Simulation summary

crystal, symmetry, system, theory, remark, distance from the O defect atom to the nearest Ni site of the perfect lattice [Å]
Ni5Al3, Cmmm, "O at a vacancy of Ni near Ni on Al's site, replacing one 2b Al atom, with the a axis shorter than b", r2SCAN, probably only metastable against splitting into two defects; another form has nearly the same energy; it's magnetic in only some functionals, 1.14